* SrCu (No. 166), (11-20) facet, 8.5 Å thick film: r2SCAN meta-GGA (remark: doubtful) electronic density of states near the Fermi level (within about 0.2 eV) 0.481 states/eV per atom
* Zr4RhGe (No. 97), (100) facet, 9.8 Å thick film: HSE06 hybrid DFT (remark: doubtful: it includes the strain energy of another functional's geometry) specific surface energy 2.07 J/m^2
* Ru2Pt2NiAl5 (No. 123): r2SCAN meta-GGA lattice parameter a 3.039 Å, lattice parameter c 14.48 Å, crystal density 9.757 g cm⁻³, average nearest-neighbor distance 2.545 Å, minimum atomic pair distance r_min 2.517 Å
* MgCdZn2Te4 (No. 156): HISS calculated lowest direct bandgap 2.366 eV
* Fe4ZnGa (No. 12): BEEF-vdW electronic density of states near the Fermi level (within about 0.2 eV) 0.386 states/eV per atom, spin polarisation of the electronic states near the Fermi level 16.76 %, largest local magnetic moment (spin contribution) 2.322 μB
* HfTiNb2Co2Si4 (No. 8): BEEF-vdW electronic density of states near the Fermi level (within about 0.4 eV) 0.635 states/eV per atom, ΔH_mix relative to HfNbCoSi2 (C2/m) and TiNbCoSi2 (C2/m) 3.791 meV/atom
* MnZnFe4O8 (No. 216): optPBE-vdW electronic density of states near the Fermi level (within about 0.4 eV) 0.682 states/eV per atom, spin polarisation of the electronic states near the Fermi level -81.30 %, largest local magnetic moment (spin contribution) 3.987 μB
* Sr2H2BrI (No. 99): HSE06 hybrid DFT calculated widest band gap in the vicinity of the Fermi level 4.459 eV, calculated occupied-unoccupied gap 4.459 eV
* L10 VRh, Ru replacing vanadium, sublattice concentration 1/16: r2SCAN+rVV10 spin polarisation of the electronic states near the Fermi level 3.15 %, cell spin magnetic moment 1.399 μB, largest local magnetic moment (spin contribution) 0.968 μB
* Hf3ZrSe5Te3 (No. 8): r2SCAN+D3(BJ) polycrystalline shear modulus in the Voigt-Reuss-Hill approximation 21.20 GPa, polycrystalline Young's modulus (Hill) 51.14 GPa, Hill-averaged Poisson ratio 0.206
* HfNb2C3 (P-3m1), (10-10) surface, 8.3 Å film: HSE06 hybrid DFT work function 4.28 eV
* Ti3Pd2PtIn3 (No. 189): r2SCAN meta-GGA mean atomic volume 17.6 Å³/atom
* Zr3Ni4Si3Ge (Imm2): r2SCAN meta-GGA mean atomic volume 14.3 Å³/atom
* Mg3Sc3Pd2Au (No. 189), (10-10) facet, 18.7 Å thick film: r2SCAN meta-GGA electronic density of states near the Fermi level (within about 0.2 eV) 0.794 states/eV per atom
* La5Pt2Sn (Fmmm), Y substituting for La (3-fold site), 1 in 20: MACE-MPA-0 (machine-learned potential) ΔE_sub 0.00 eV
* Mn3Fe3PtNi (No. 99): PBEsol+DMFT long-time d-shell moment in the paramagnet (maximum over sites) 3.564 μB, maximum instantaneous local moment of a d shell 3.723 μB